Crystal & Symmetry & Case & measured & Method & Remark & CBM depth below vacuum [eV] \\
\hline
GeSSe & - & sheet & - & GGA-PBE & doubtful & 5.92 \\
trigonal Al$_2$AsGaP$_2$ & P3m1 & (11$\bar{2}$0) slab, 7.8 Å thick film & - & GGA-PBE & - & 4.10 \\
Sn3SSe5 & Cm & sheet, 1 layer & - & LDA & doubtful & 5.46 \\
SnGeSSe & R3m & (11-20) surface, 8.0 Å film & - & HSE06@PBE & - & 3.69 \\
orthorhombic TiSiO$_4$ (titanium orthosilicate) & Cmmm & (100) slab, 12.6 Å thick film & - & GGA-PBE & - & 6.16 \\
Mo3InTe3 & P63/m & (0001) surface, 9.2 Å film & - & HSEsol & - & 4.38 \\
BiOBr & - & sheet & - & HSE06@PBE & - & 4.43 \\
Si2N2O & - & (110) film, about 14 Å thick, with P for the outermost N & - & revPBE+D3 & - & 3.77 \\
rhombohedral PS$_3$Sn & R$\bar{3}$ & 2D slab, 2-layer & - & SCAN & - & 4.10 \\
monoclinic Bi$_3$SbTe$_6$ & Pm & 2D slab, 1-layer slab & - & HSE06@PBE & - & 4.07 \\
CdSn3O4 & Amm2 & sheet, 1 layer & - & LDA & doubtful & 3.43 \\
zinc-blende InSb & F-43m & (110) surface, 9.1 Å film & electron affinity = 4.59 eV (single crystal, (110) face, photoelectric threshold minus gap) & r²SCAN & - & 3.79 \\
HfO2 & Pca21 & (100) surface, 13.2 Å film & HfO2 (phase not stated): electron affinity = 2.5 eV & HSE06@PBE & - & 2.34 \\
monoclinic HfS$_6$Zr$_2$ & C2/m & 2D slab, 1-layer slab & - & PBE+D3(BJ) & - & 5.27 \\
monoclinic CaF$_4$Pb & P2$_1$/m & (010) slab, 7.5 Å thick film & - & PBEsol+D3 & - & 1.83 \\
w-boron nitride & - & (11$\bar{2}$0) slab, 7.6 Å thick film & BN (cubic, F-43m): electron affinity = -0.3 eV & HSE06@PBE & - & 2.07 \\